[r2SCAN+rVV10] triclinic CsKNbSeS2 (#2): V_zz(Cs) = 2.92 ×10²¹ V/m², Cs quadrupolar asymmetry parameter η_Q = 0.19, magnitude of C_Q(Cs) = 0.242 MHz, highest Cs NQR frequency = 0.052 MHz, V_zz(K) = -0.89 ×10²¹ V/m², K quadrupolar asymmetry parameter η_Q = 0.56
[r2SCAN meta-GGA] CoSn-type NiIn: V_zz(Ni) = 2.31 ×10²¹ V/m², Ni quadrupolar asymmetry parameter η_Q = 0.96, magnitude of C_Q(Ni) = 9.05 MHz, highest Ni NQR frequency = 5.18 MHz
[r2SCAN meta-GGA] tetragonal MnAu4Al2 (#139): Mn 3d electron count per atom (filled states) = 5.5, occupied Mn 3d band center relative to the Fermi level = -3.40 eV, Au 5d electron count per atom (filled states) = 9.7, occupied Au 5d band center relative to the Fermi level = -5.20 eV, Al 3p electron count per atom (filled states) = 2.5, occupied Al 3p band center relative to the Fermi level = -4.41 eV
[r2SCAN+rVV10] C2H6N6 (P21/c): computed band gap E_g = 4.15 eV
[HSE06 hybrid DFT] La3LuCu2O8 (P4mm): magnitude of the largest Cu magnetic moment within atomic spheres = 0.66 Bohr magnetons
[r2SCAN meta-GGA] orthorhombic NiCuAu (#63): average interband ε₂ between 800 and 2500 nm = 34
[r2SCAN meta-GGA] tetragonal ZrTiSn (#129): abs. cross section per particle volume (small sphere in water, 400–700 nm) = 15 μm²/μm³, abs. cross section per particle volume (small sphere in water, 700–1350 nm) = 5.1 μm²/μm³
[r2SCAN meta-GGA] LaYNiRh (Amm2): computed band gap E_g = 0.00 eV
[r2SCAN + SOC] triclinic C5H11Cl2O3V (#2): r2SCAN E_g w/ SOC = 2.19 eV
[r2SCAN meta-GGA] Sc2MgPt3 (P4/mmm): atomic volume = 17.0 Å³/atom
[r2SCAN meta-GGA] monoclinic Sr2Y3Sn4 (#14): average net Bader charge per Sr atom = 1.34 e, average net Bader charge per Y atom = 1.54 e, average net Bader charge per Sn atom = -1.83 e
[r2SCAN+rVV10 shifted to the HSE06 gap] Cs6MgBr8 (Fm-3m): direct absorption edge (α = 10 μm⁻¹) = 6.30 eV, direct absorption coefficient at 589 nm = 0.00 per μm, ideal solar cell efficiency for a 0.5 μm thick absorber with direct absorption only = 0.0 %
[r2SCAN meta-GGA] HfZrPd4In2 (P-6m2): first-neighbor distance r(Pd–In) = 2.69 Å, first-neighbor distance r(Hf–Pd) = 2.86 Å, first-neighbor distance r(Zr–Pd) = 2.88 Å
[r2SCAN+U+rVV10] Na2MnSnCl6 (R3): E(VB) − E(VB−1) in the spin channel of the valence-band maximum = 0.16 eV
[r2SCAN meta-GGA] cubic Lu3Os4Si13 (#223): real dielectric function ε_1(633 nm) = 18, imaginary part of the dielectric function at 633 nm = 19
[r2SCAN meta-GGA] tetragonal BaCuAuSn2 (#119): orbital-resolved DOS at E_F for Ba 5d (eV⁻¹ per Ba atom) = 0.43, orbital-resolved DOS at E_F for Cu 3d (eV⁻¹ per Cu atom) = 0.11, orbital-resolved DOS at E_F for Au 5d (eV⁻¹ per Au atom) = 0.094, orbital-resolved DOS at E_F for Sn 5s (eV⁻¹ per Sn atom) = 0.045, orbital-resolved DOS at E_F for Sn 5p (eV⁻¹ per Sn atom) = 0.45
[r2SCAN+rVV10] rhombohedral CsK2Au3P2 (#166): ab-plane hole mass = 0.59 mₑ, effective mass of holes in the c direction = 0.82 mₑ
[r2SCAN+rVV10] orthorhombic CsCuPuSe3 (#63): formation enthalpy = -1.38 eV per atom
[r2SCAN shifted to the HSE06 gap] Cs2KIn3F12 (R-3m): direct absorption edge (α = 1 μm⁻¹) = 6.98 eV, computed offset of the absorption onset above the band gap = 0.23 eV, direct absorption edge (α = 10 μm⁻¹) = 7.74 eV, direct absorption coefficient at 589 nm = 0.00 per μm, ideal solar cell efficiency for a 0.5 μm thick absorber with direct absorption only = 0.0 %
[r2SCAN meta-GGA] CaMg2Au2 (I4/mmm): density of states at the Fermi level with spin-orbit coupling = 0.41 per eV per atom
[r2SCAN meta-GGA] monoclinic Li3Mn2TiSe6 (#12): magnitude of C_Q(Ti) = 2.39 MHz, highest Ti NQR frequency = 0.485 MHz
[r2SCAN+rVV10] monoclinic Sr3Ag2Sb4 (#12): first-neighbor distance r(Ag–Sb) = 2.80 Å, first-neighbor distance r(Sr–Sb) = 3.37 Å, first-neighbor distance r(Sr–Ag) = 3.38 Å
[r2SCAN meta-GGA] hexagonal Sc6FeIn2 (#189): atomic volume = 22.5 Å³/atom
[r2SCAN meta-GGA] rhombohedral K3(CO3)F (#167): valence-band separation E_v1 − E_v2 = 0.00 eV